Computed values

Q: What does vdW-DF-C09 give for the Na_Ba defect in Ba2O6TaZr (Cmmm, #65) (1 of 6 replaced)?
A: The density of states within about 0.4 eV of the Fermi level is 0.156 states/eV per atom.

Task: estimate the r²SCAN result for the Al_Be defect in antifluorite BBe2 (Fm-3m, #225) (1 of 32 replaced).
Answer: density of states within about 0.4 eV of the Fermi level 0.242 states/eV per atom